First-principles data

formula & system & method & remark & O K-edge onset energy (σ = 0.25 Mb) [eV] & centre of gravity of the oxygen K-edge X-ray absorption spectrum over 528–548 eV [eV] & energy position of peak 1 of 3 in the O K-edge X-ray absorption near-edge structure [eV] & energy of the 2nd of 3 peaks in the O K-edge XANES [eV] & O K-edge XAS peak energy E_peak (3rd of 3) [eV] \\
\hline
amorphous InGaZnO4 of low density (5.24 g/cm³) & O atom (neighbours In at 2.12 Å (which has 4 O), In at 2.15 Å (5 O), Zn at 2.15 Å (4 O); 2.22 Å from the defect) at an O vacancy (charge +2; the missing O was bonded to 1 In, 1 Ga and 1 Zn; nearest metals In at 1.8 Å, Zn at 2.1 Å, Ga at 2.5 Å, Zn at 2.8 Å and Zn at 3.1 Å), 1 eV broadening, energy scale calibrated to ZnO's measured peak & r2SCAN with half a core hole & such values missed their lab check; a learned potential made the glass; includes a lasting rearrangement of the glass & 530.70 & 537.77 & 532.8 & 536.1 & 540.3 \\